DFT results

Cd5S2SeTe2(010) surface (Cm, monoclinic), 6.5 Å thick film by DFT-PBEsol → surface energy σ 0.3 J m⁻²
SnIr2LaSb(100) surface (P4/nmm, tetragonal), 6.6 Å thick film by HISS+SOC (remark: doubtful: it includes the strain energy of another functional's geometry) → surface energy σ 1.3 J m⁻²
ZnRu2V(110) surface (Fm-3m, cubic), 4.2 Å thick film by DFT-PBEsol → surface energy σ 2.4 J m⁻²
Ga2InPtLa(100) surface (P4/nmm, tetragonal), 4.4 Å thick film by hybrid DFT (HSE06) (remark: doubtful: it includes the strain energy of another functional's geometry) → surface energy σ 1.1 J m⁻²
Al3CuY2(010) surface (Cm, monoclinic), 4.4 Å thick film by MACE-MPA-0 (machine-learned potential) → surface energy σ 1.2 J m⁻²
Ga2AlLi3O6(010) surface (Cm, monoclinic), 4.6 Å thick film by hybrid DFT (HSE06) → surface energy σ 0.9 J m⁻²
NiCoCaSi2(100) surface (I-4m2, tetragonal), 7.7 Å thick film by rMS-RPBEl (remark: doubtful: it includes the strain energy of another functional's geometry) → surface energy σ 1.5 J m⁻²
Mo8Ta3(110) surface (C2/m, monoclinic), 8.3 Å thick film by rev-vdW-DF2 (remark: doubtful: it includes the strain energy of another functional's geometry) → surface energy σ 3.5 J m⁻²
PdPt2NiGe2 (P3m1), (11-20) surface, 4.0 Å film by HISS (remark: doubtful: it includes the strain energy of another functional's geometry) → surface energy σ 1.6 J m⁻²
Zn2CdS3(10-10) surface (P31m, trigonal), 11.7 Å thick film by BLYP+D3 (remark: doubtful: it includes the strain energy of another functional's geometry) → surface energy σ 0.7 J m⁻²
ZnLa8(110) surface (I4/mmm, tetragonal), 22.6 Å thick film by DFT (r2SCAN) → surface energy σ 0.7 J m⁻²
Ti3TaIn2 (P4/mmm), (110) surface, 4.6 Å film by hybrid DFT (HSE06) (remark: doubtful: it includes the strain energy of another functional's geometry) → surface energy σ 1.8 J m⁻²